## Ca4IrN3 [Amm2]
r²SCAN+rVV10 results
maximum-to-median ratio of the three principal plasma frequencies: 18.7

## LaPdH4 [P-6]
r²SCAN+rVV10 results
maximum-to-median ratio of the three principal plasma frequencies: 17.8

## K3PtGe4 [Pmmn]
r²SCAN+rVV10 results
maximum-to-median ratio of the three principal plasma frequencies: 3.4